First-principles data

Crystal; Symmetry; System; Method; Remark; Result; measured
indium bismuthide (InBi); P4/nmm; -; PBE+D3(BJ); doubtful; "electronic density of states at the Fermi level N(E_F) 0.199 states/eV per atom; ⟨v_F⟩ 7.556 10⁵ m/s"; -
Nb2 S5; C2/m; -; r²SCAN; -; electronic density of states at the Fermi level N(E_F) 0.010 states/eV per atom; -
Ge2VSbTe5; P3m1; -; optB88-vdW; -; "electronic density of states at the Fermi level N(E_F) 0.504 states/eV per atom; spin polarization near the Fermi level 92.31 %; highest spin moment of any atom 2.125 Bohr magnetons"; -
Eu1 Na1 Tl2; P4/mmm; -; GGA-PBEsol; -; "electronic density of states at the Fermi level N(E_F) 0.821 states/eV per atom; highest spin moment of any atom 6.800 Bohr magnetons"; -
Al1 Ni1 W2; Pmm2; at a pressure of 8 GPa; GGA-PBEsol; -; "electronic density of states at the Fermi level N(E_F) 0.983 states/eV per atom; ⟨v_F⟩ 2.580 10⁵ m/s"; -
Ge2 Pb1 Si1; P3m1; at a pressure of 4.5 GPa; TPSS; -; "electronic density of states at the Fermi level N(E_F) 0.208 states/eV per atom; ⟨v_F⟩ 4.652 10⁵ m/s"; -
Cu1 Ni1 V1; Imm2; under uniaxial strain of +3% in the [001] direction, other dimensions fixed; GGA-PBEsol; -; "electronic density of states at the Fermi level N(E_F) 0.724 states/eV per atom; ⟨v_F⟩ 3.326 10⁵ m/s; strain energy 10.66 meV per atom; stress along the uniaxial loading direction (positive for tension) 9.680 GPa"; -
Mo1 S2 Se2 Ta1; P3m1; at a pressure of 3 GPa; LDA; -; electronic density of states at the Fermi level N(E_F) 0.504 states/eV per atom; -
4H-silver; P6_3/mmc; -; LDA; -; electronic density of states at the Fermi level N(E_F) 0.264 states/eV per atom; -
Cu1 I6 Zn2; -; atomically thin sheet; PBE+rVV10L; doubtful; "electronic density of states at the Fermi level N(E_F) 0.349 states/eV per atom; spin polarization near the Fermi level -7.41 %; highest spin moment of any atom 0.172 Bohr magnetons"; -
ordered GaP0.5Sb0.5; P3m1; -; LDA (VWN); -; electronic density of states at the Fermi level N(E_F) 0.067 states/eV per atom; -
C2 Si1 W1; P3m1; under biaxial strain of -2.4% in the (0001) plane; r²SCAN; -; "electronic density of states at the Fermi level N(E_F) 0.290 states/eV per atom; ⟨v_F⟩ 4.549 10⁵ m/s"; -
Fe2 Mn2 Ni1; Fmm2; -; LDA; -; "electronic density of states at the Fermi level N(E_F) 1.606 states/eV per atom; spin polarization near the Fermi level 26.70 %; highest spin moment of any atom 2.347 Bohr magnetons"; -
Ir1 Mo1 O4; Cmmm; -; GGA-PBE; not the ground state; "electronic density of states at the Fermi level N(E_F) 0.368 states/eV per atom; spin polarization near the Fermi level 23.67 %; highest spin moment of any atom 0.616 Bohr magnetons"; -
simple cubic bismuth; -; -; optB88-vdW; -; "electronic density of states at the Fermi level N(E_F) 0.575 states/eV per atom; arithmetic mean of the Voigt and Reuss shear moduli 18.40 GPa; Hill-averaged Young's modulus 48.88 GPa; single-crystal elastic constant C11 123.6 GPa; single-crystal elastic constant C12 9.27 GPa; single-crystal elastic constant C44 6.49 GPa"; Bi (R-3m): shear modulus 12 GPa, Young's modulus 31.38 GPa
Co1 Fe2 Pd1; P4/mmm; same cell size and shape as Fe2CoNi; GGA-PBEsol; -; "electronic density of states at the Fermi level N(E_F) 1.060 states/eV per atom; ⟨v_F⟩ 2.690 10⁵ m/s; spin polarization near the Fermi level -76.65 %; highest spin moment of any atom 2.688 Bohr magnetons"; -
Al4 Co3; C2/m; -; PBE+rVV10L; -; electronic density of states at the Fermi level N(E_F) 0.875 states/eV per atom; -
Gd2Au2GaAs; P-6m2; -; GGA-PBEsol; -; "electronic density of states at the Fermi level N(E_F) 0.466 states/eV per atom; highest spin moment of any atom 6.963 Bohr magnetons"; -
niobium (Nb); Fm-3m; -; revPBE; -; "electronic density of states at the Fermi level N(E_F) 1.515 states/eV per atom; ⟨v_F⟩ 4.917 10⁵ m/s"; -
Cu5 Pt1; C2/m; -; PBE+rVV10L; -; electronic density of states at the Fermi level N(E_F) 0.357 states/eV per atom; -
copper antimony disulfide (CuSbS2); C2/m; -; GGA-PBEsol; -; electronic density of states at the Fermi level N(E_F) 0.142 states/eV per atom; -
delta-tantalum nitride; Fm-3m; -; GGA-PBEsol; -; "electronic density of states at the Fermi level N(E_F) 0.410 states/eV per atom; ⟨v_F⟩ 9.595 10⁵ m/s; arithmetic mean of the Voigt and Reuss shear moduli 131.4 GPa; Hill-averaged Young's modulus 351.3 GPa; single-crystal elastic constant C11 787.2 GPa; single-crystal elastic constant C12 146.0 GPa"; TaN (hexagonal): Young's modulus 590 GPa
La1 Mg7; P4/mmm; under biaxial strain of -2% in the (001) plane; PBE+SOC; doubtful; electronic density of states at the Fermi level N(E_F) 0.541 states/eV per atom; -
Co3 Ge2 Hf3 Si1; P-62m; same cell size and shape as Ti3Co3Ge2Si; GGA-PBE; -; electronic density of states at the Fermi level N(E_F) 0.770 states/eV per atom; -